First-principles data

r²SCAN+rVV10 predicts that the etch step (*O)2SiF(OH) + HF(g) → (*O)2SiF2 + H2O(g) (HF replacing OH) on α-quartz SiO2(0001) with 9.7 geminal silanols per nm² (1.44 nm² cell) has a final-state length of the newly formed Si–F bond of 1.58 Å.
r²SCAN+rVV10 predicts that the etch step (*Si)3Si• + CH3F(g) → (*Si)3SiF + CH3(g) (the dangling bond taking F from CH3F) on Si(111) capped by a monolayer of F, one on each topmost Si (1.15 nm² supercell) has a product-state length of the new Si-F bond of 1.60 Å.
r²SCAN+rVV10 gives the etch step (*N)2(*NH)SiH + HF(g) + H2O(g) → (*N)2(*NH)SiF + H2(g) + H2O(g) (HF replacing H, with H2O as the proton's relay) on β-Si3N4(0001) with 6.0 Si-H and 6.0 NH per nm² (1.50 nm² cell) a product-state length of the new Si-F bond of 1.60 Å.